{"compound": "pre-perovskite PbTiO3", "system": "(001) in-plane biaxial strain of +2.25%", "method": "PET-MAD-S 1.6 (machine-learned potential)", "elastic strain energy [meV atom⁻¹]": 4.012, "mean in-plane stress σ∥ (positive = tensile) [GPa]": 1.837}
{"compound": "Sb2 Te3", "system": "isolated sheet, biaxial in-plane strain ε = -1.5%", "method": "DFT-PBE", "elastic strain energy [meV atom⁻¹]": 3.953, "average in-plane stress (tensile positive) [N/m]": -1.196}
{"compound": "TaNbO5", "space_group": "Cm", "system": "-1.5% biaxial strain in the (001) plane", "method": "DFT (r2SCAN)", "remark": "doubtful", "elastic strain energy [meV atom⁻¹]": 4.227}
{"compound": "As2 Se3", "system": "isolated sheet, uniaxial strain of +1.2% in the sheet plane, transverse to the shortest primitive vector", "method": "DFT-PBE", "elastic strain energy [meV atom⁻¹]": 0.241, "in-plane uniaxial stress (+ tensile, − compressive) [N/m]": 0.207}
{"compound": "wurtzite AlSb", "space_group": "P63mc", "system": "+2% biaxial strain in the (10-10) plane", "method": "PET-OMat-S (machine-learned potential)", "elastic strain energy [meV atom⁻¹]": 7.155, "mean in-plane stress σ∥ (positive = tensile) [GPa]": 1.841}
{"compound": "As3 Ga3 In2 N2", "space_group": "Imm2, orthorhombic", "system": "-0.5% [100] uniaxial strain", "method": "DFT-PBE", "elastic strain energy [meV atom⁻¹]": 0.189, "applied uniaxial stress (σ > 0 for tension) [GPa]": -0.564}
{"compound": "Ge3 Hf1 O8", "space_group": "Cmmm, orthorhombic", "system": "(001) in-plane biaxial strain of -3.6%", "method": "DFT-PBEsol", "elastic strain energy [meV atom⁻¹]": 33.69, "mean in-plane stress σ∥ (positive = tensile) [GPa]": -15.07}
{"compound": "delafossite ScCuO2", "space_group": "R-3m, rhombohedral", "system": "-1.2% [0001] uniaxial strain", "method": "DFT-PBEsol", "elastic strain energy [meV atom⁻¹]": 1.817, "applied uniaxial stress (σ > 0 for tension) [GPa]": -3.722}
{"compound": "SiGe", "space_group": "R-3m", "system": "+1.5% biaxial strain in the (0001) plane", "method": "DFT-PBEsol", "elastic strain energy [meV atom⁻¹]": 5.640, "mean in-plane stress σ∥ (positive = tensile) [GPa]": 2.745}
{"compound": "Sc3AlN4", "space_group": "I4/mmm", "system": "+1% biaxial strain in the (001) plane", "method": "DFT (r2SCAN)", "elastic strain energy [meV atom⁻¹]": 2.570, "mean in-plane stress σ∥ (positive = tensile) [GPa]": 4.070}
{"compound": "BaSrHf2O6", "space_group": "Pmm2", "system": "+1% biaxial strain in the (100) plane", "method": "DFT-PBE", "elastic strain energy [meV atom⁻¹]": 2.999}
{"compound": "In1 N2 Tl1", "space_group": "Cm, monoclinic", "system": "shear strain of +1.5% between the [001] and [010] directions", "method": "PET-OMAD-S (machine-learned potential)", "elastic strain energy [meV atom⁻¹]": 0.475, "tangential stress [GPa]": 0.620}
{"compound": "rocksalt ScN", "system": "(111) in-plane biaxial strain of +1%", "method": "PET-MAD-S 1.6 (machine-learned potential)", "elastic strain energy [meV atom⁻¹]": 3.247, "mean in-plane stress σ∥ (positive = tensile) [GPa]": 4.598}
{"compound": "ordered Sn0.375Si0.625", "space_group": "P-43m, cubic", "system": "-2.4% [111] uniaxial strain", "method": "DFT-PBEsol", "elastic strain energy [meV atom⁻¹]": 5.635, "applied uniaxial stress (σ > 0 for tension) [GPa]": -2.987}
{"compound": "ordered Ga0.6Al0.4As0.8Sb0.2", "space_group": "R3m, rhombohedral", "system": "(0001) in-plane biaxial strain of +1.6%", "method": "DFT (LDA)", "elastic strain energy [meV atom⁻¹]": 5.681, "mean in-plane stress σ∥ (positive = tensile) [GPa]": 2.359}
{"compound": "wurtzite ZnO", "space_group": "P63mc", "system": "-1.5% biaxial strain in the (0001) plane", "method": "DFT-PBEsol", "elastic strain energy [meV atom⁻¹]": 4.295, "mean in-plane stress σ∥ (positive = tensile) [GPa]": -3.206}
{"compound": "GeBiSbTe4", "system": "sheet, +2% biaxial strain in its plane", "method": "PET-OMAD-S (machine-learned potential)", "elastic strain energy [meV atom⁻¹]": 4.171, "average in-plane stress (tensile positive) [N/m]": 1.415}
{"compound": "B4 N3 P1", "space_group": "Cm, monoclinic", "system": "shear strain of +3.6% between the [010] and [100] directions", "method": "MACE-MPA-0 (machine-learned potential)", "elastic strain energy [meV atom⁻¹]": 3.892, "tangential stress [GPa]": 4.638}
{"compound": "SnSiC2", "space_group": "P63mc", "system": "-1% uniaxial strain along [0001]", "method": "B3LYP", "remark": "doubtful: it includes the strain energy of another functional's geometry", "elastic strain energy [meV atom⁻¹]": 1.961}
{"compound": "NbSe2Br2", "space_group": "C2/m", "system": "+3.6% biaxial strain in the (001) plane", "method": "SevenNet-l3i5+D3(BJ) (machine-learned potential)", "elastic strain energy [meV atom⁻¹]": 15.14, "mean in-plane stress σ∥ (positive = tensile) [GPa]": 2.469}
{"compound": "chalcopyrite CuInSe2", "space_group": "I-42d, tetragonal", "system": "(001) in-plane biaxial strain of +0.75%", "method": "DFT-PBEsol", "elastic strain energy [meV atom⁻¹]": 0.506, "mean in-plane stress σ∥ (positive = tensile) [GPa]": 0.453}
{"compound": "wurtzite AlAs", "space_group": "P63mc", "system": "+3% shear strain between [0001] and [11-20]", "method": "PET-OMat-S (machine-learned potential)", "elastic strain energy [meV atom⁻¹]": 2.300, "tangential stress [GPa]": 1.054}
{"compound": "F1 H3 Na4", "space_group": "P4/mmm, tetragonal", "system": "shear strain of +1.5% between the [110] and [001] directions", "method": "BLYP+D3(BJ)", "elastic strain energy [meV atom⁻¹]": 0.229, "tangential stress [GPa]": 0.403}
{"compound": "Ru7Co", "space_group": "P4/mmm", "system": "+1.6% uniaxial strain along [001]", "method": "GFN1-xTB (tight binding)", "elastic strain energy [meV atom⁻¹]": 3.021, "applied uniaxial stress (σ > 0 for tension) [GPa]": 3.936}
{"compound": "CdZn4O5", "space_group": "Cm", "system": "+1.6% biaxial strain in the (001) plane", "method": "DFT-PBEsol", "elastic strain energy [meV atom⁻¹]": 2.247, "mean in-plane stress σ∥ (positive = tensile) [GPa]": 1.831}
{"compound": "ordered Ta1.5Nb0.5O5", "space_group": "Pm, monoclinic", "system": "under uniaxial strain of +1.5% in the [001] direction, other dimensions fixed", "method": "DFT-PBE", "elastic strain energy [meV atom⁻¹]": 2.932, "applied uniaxial stress (σ > 0 for tension) [GPa]": 4.700}
{"compound": "WO3", "space_group": "P4/nmm", "system": "-3% biaxial strain in the (001) plane", "method": "DFT (LDA)", "elastic strain energy [meV atom⁻¹]": 37.43, "mean in-plane stress σ∥ (positive = tensile) [GPa]": -13.74}
{"compound": "ordered Ba0.5Sr0.5TiO3", "space_group": "I4mm, tetragonal", "system": "(001) in-plane biaxial strain of -1.2%", "method": "DFT-PBEsol", "elastic strain energy [meV atom⁻¹]": 3.830, "mean in-plane stress σ∥ (positive = tensile) [GPa]": -4.035}
{"compound": "CdSb", "space_group": "Pbca", "system": "-1% biaxial strain in the (010) plane", "method": "DFT-PBE", "remark": "doubtful", "elastic strain energy [meV atom⁻¹]": 1.455}
{"compound": "ordered Sn0.6Si0.4", "space_group": "Cm, monoclinic", "system": "(001) in-plane biaxial strain of -1%", "method": "SevenNet-0 (machine-learned potential)", "elastic strain energy [meV atom⁻¹]": 1.136, "mean in-plane stress σ∥ (positive = tensile) [GPa]": -0.622}
{"compound": "Y2Sc3N5", "space_group": "R-3m", "system": "-0.5% biaxial strain in the (0001) plane", "method": "PET-OMat-S+D3(BJ) (machine-learned potential)", "elastic strain energy [meV atom⁻¹]": 0.836, "mean in-plane stress σ∥ (positive = tensile) [GPa]": -2.137}
{"compound": "ordered In0.5Al0.5P0.5Sb0.5", "space_group": "P3m1, trigonal", "system": "under biaxial strain of +2.25% in the (11-20) plane, other dimensions fixed", "method": "PET-OMAD-S (machine-learned potential)", "elastic strain energy [meV atom⁻¹]": 10.89, "mean in-plane stress σ∥ (positive = tensile) [GPa]": 2.737}